First-principles data

Compound & Symmetry & System & Theory & Result \\
\hline
Co substituting for Si at the (011) twin boundary in C54 TiSi2 & - & 0.88 solute atoms nm⁻², cell setting with a shortest and c longest & r2SCAN & shortest Co-Si contact 2.31 angstrom; shortest Co-Ti contact 2.52 angstrom; Q_Bader of solute Co -0.43 e; change in grain boundary normal expansion with respect to the clean boundary 0.00 angstrom \\
fluorite-type CoSi2 & Fm-3m & - & rev-vdW-DF2 & nearest Co–Si separation 2.316 angstrom; closest Si–Si separation 2.675 angstrom \\